First-principles data

| Crystal | Symmetry | Case | Functional | Calculated smallest direct gap [eV] | measured |
|---|---|---|---|---|---|
| zinc-blende AlP | F-43m | - | SCAN | 3.914 | smallest direct gap 3.62 eV (zincblende, 298 K) |
| Ba₂TiSnO₆ | Fm3̄m, cubic | - | PBEsol+U | 2.997 | - |
| BiLaO₃ | R3c, rhombohedral | at 2.5 GPa | PBEsol | 3.206 | - |
| ZnTe | F4̄3m, cubic | at 2 GPa | RPBE | 1.240 | ZnTe (F-43m) at ambient pressure: band gap 2.26 eV (bulk) |
| HfPtS₂Se₂ | Pm, monoclinic | -2% uniaxial strain along [010] | GW (G0W0@PBE) | 1.204 | - |
| CuCl | P4/nmm, tetragonal | - | PBE+U | 2.537 | CuCl (zincblende, F-43m): band gap 3.4 eV |
| Mg4ZnO5 | I4/mmm | - | PBEsol | 3.638 | - |
| HfTiO4 | P-4m2 | on the lattice of HfZrO4 | HSE06 | 3.775 | - |
| MgO | F4̄3m, cubic | - | r²SCAN | 4.335 | MgO (Fm-3m): band gap 7.7 eV (direct, optical) |
| Ga2TeSe | - | sheet, +1% uniaxial strain in its plane, at right angles to a shortest lattice vector | LDA | 1.094 | - |
| W₃MoO₁₂ | I4mm, tetragonal | at 4 GPa | PBEsol | 0.359 | - |
| GaAlN₂ | R3̄m, rhombohedral | +2% biaxial strain in the (0001) plane, other dimensions held | PBE0@PBE | 4.431 | - |